| formula | space group | system | theory | remark | result |
|---|---|---|---|---|---|
| the aqueous oxidation of the Si-H bond of Si(OH)3-H by H2O2 with F⁻ | - | 3 further explicit waters, etchant at 1 mol/L, its parts already together, multistep oxidation | r2SCAN-D4/SMD//B3LYP-D4 | this method missed its lab check | Gibbs free energy of the reactant complex relative to the separated reactants at 25 °C -5.9 kJ mol⁻¹; G(TS1) − ΣG(isolated reactants) at 25 °C (Si–O bond formation and 3 H transfers) 62.2 kJ mol⁻¹; ΔG(separated reactants → intermediate adduct) at 25 °C 46.6 kJ mol⁻¹; ΔG(25 °C) for separated reactants → TS2 (Si–H and O–O cleavage with H–O formation and H transfer) 49.6 kJ mol⁻¹; ΔG(separated reactants → product complex) at 25 °C -449.1 kJ mol⁻¹ |
| the reaction cyclo[C(CH2)CCHCHCH]* → cyclo[C(CH)CCHCHCH]* + H* on Si-terminated ZrSi2(021) (axes c < a < b) | - | - | optB88-vdW//rev-vdW-DF2 | not checked against measurements | surface reaction energy ΔE, each adsorbate in its own cell -0.28 eV |
| I adatom on Ru(0001) already carrying 2.9 CH2CHCH2 species/nm² | - | 1.02 nm² cell | rev-vdW-DF2 | this method missed its lab check on clean surfaces | chemisorption or physisorption energy (negative if bound) -3.65 eV; ΔE_ads relative to the clean surface (positive = weaker adsorption) 0.05 eV |
| bare Si(100) p(2x2) slab with tilted dimers | - | one impact of a neutral 25 eV Ar atom, incident at 30° from the normal, on a line that passes 0.69 Å from Si at the top and 1.27 Å from Si 1.4 Å below the top, slab at 0 K | r2SCAN molecular dynamics | one trajectory, not a mean | kinetic energy of the retained atoms at the end of the 500 fs run 6.21 eV; ΔE_pot at end of run (500 fs) 8.86 eV; energy lost to the surrounding solid (modeled as damping) by the end of the simulation at 500 fs 8.00 eV |
| amorphous Ga-Zn-O with Ga:Zn = 1:1 | - | O atom (of a hydroxyl; neighbours Zn at 1.96 Å (which has 4 O), Zn at 2.04 Å (4 O), Zn at 2.12 Å (4 O); H at 0.979 Å; 0.98 Å from the defect) at interstitial H (charge +1; as a hydroxyl; nearest metals Zn at 2.4 Å, Zn at 2.4 Å, Zn at 2.6 Å, Ga at 2.7 Å and Zn at 2.7 Å), 1 eV broadening, energy scale calibrated to ZnO's measured peak | r2SCAN with a full core hole | not checked against measurements; a learned potential made the glass; includes a lasting rearrangement of the glass | cross section at the 1st of 3 maxima in the O K-edge NEXAFS spectrum 1.33 Mb; oxygen K-edge photoabsorption cross section at peak 2 of 3 1.30 Mb; photoabsorption cross-section σ at the 3rd of 3 O K-edge peaks 0.50 Mb |
| initially bare ZrN(100), after adsorbing 19.1 F per nm² | - | removal of one surface atom as ZrF4(g), 0.84 nm² cell | r2SCAN+rVV10 | not checked against measurements; a rebuilt layer, which a real surface needn't reach; an upper bound; the slab may be too thin | energy cost of removal at the easiest site found, with any ligands abstracted from the surface 3.10 eV |
| β-ZrF4(100) bearing one additional ZrF4 unit | - | reaction Zr(tfac)3* + F* + Htfac(g) → Zr(tfac)4* + HF(g) (tfac = trifluoroacetylacetonate) at the added Zr atom (originally bonded to 6 F), 1.54 nm² cell | HSE06-D3(BJ)//r2SCAN+rVV10 | not checked against measurements; a state may be metastable; crowded by its periodic images | reaction energy for uptake of the ligand 0.88 eV |
| tetragonal P42/nmc HfO2 with Al and Ta substituting 6.25% and 6.25% of the cations, respectively | - | clamped to the polar phase's (001) plane at 0% biaxial strain, in its own lowest orientation, one quasi-random Hf28Al2Ta2O64 cell | r2SCAN+rVV10 | the tetragonal cell is distorted, and is tetragonal only on average | mean bond distance of Al to its bonded neighbours 1.796 Å; mean bond distance of Ta to its bonded neighbours 2.026 Å |
| cubic La2O3 | Ia-3 | Si on O's site | G0W0 from r2SCAN + r2SCAN relaxation energies | r2SCAN misplaces the host's 4f levels; the host's gap may be too narrow; not converged with the cell's size; not checked against measurements | (0/-2) charge transition level above the VBM 4.57 eV |
| a shorted capacitor of tetragonal (P4mm) KNbO3 (001) between Rh(001) electrodes | - | 16 cation planes thick, ending in NbO2 below and KO above, fcc Rh strained to fit the film, abrupt single-domain model, polarized toward the top interface, reached by spontaneous reversal from the opposite polarity | spin-polarized r2SCAN+rVV10 on geometries relaxed without spin | the same calculation in HSE06 missed its lab check; a band edge is near the Fermi level in r2SCAN+rVV10, so carriers may spill into the film | E_C − E_F at the interface that the polarisation points away from 0.21 eV; Φ_n (P pointing toward the interface) 0.09 eV; hole barrier height for polarization directed away from the interface 1.78 eV; hole Schottky barrier height with polarization pointing toward the interface 1.89 eV |
| amorphous In-Ga-Zn oxide (In:Ga:Zn = 10:1:1) | - | O atom (bonded to 2 In and 1 Ga; 2.94 Å from the defect) at interstitial H (charge -1; as a hydroxyl; nearest metals Ga at 2.7 Å, Zn at 2.7 Å, In at 2.8 Å, In at 3.0 Å and In at 3.2 Å) | r2SCAN meta-GGA | such values missed their lab check; a learned potential made the glass; it may ionize in a larger cell; metals trap two of the electrons, and in HSE06 such forms are almost never as stable as charge +1; includes a lasting rearrangement of the glass | ¹⁷O C_Q 5.16 MHz; quadrupolar asymmetry 0.39 |
| gaseous RuOF4 | - | name: tetrafluorooxoruthenium | binary-encounter-Bethe (BEB) theory on G0W0 levels//ωB97X-D3(BJ) | not checked against measurements | k_iz (Maxwellian, T_e = 2 eV) 3.5e-17 m³/s; k_iz (Maxwellian, T_e = 3 eV) 5.4e-16 m³/s; k_iz (Maxwellian, T_e = 5 eV) 5.8e-15 m³/s; k_iz (Maxwellian, T_e = 10 eV) 4.5e-14 m³/s |